DFT results

When near-interface oxygen vacancy in a-ZrO2/a-Al2O3 (within a-ZrO2, 2.0 Å beyond interface 1, first shell of 3 Zr) is calculated with r2SCAN (remark: one site in one model; the glass itself may hold the carrier; the defect moves or rebonds away from this site; not converged with the cell's size; a lower structure may be missing; the same calculation in HSE06 missed its lab check), the +2/0 CTL referenced to the VBM of amorphous ZrO2 is 3.51 eV.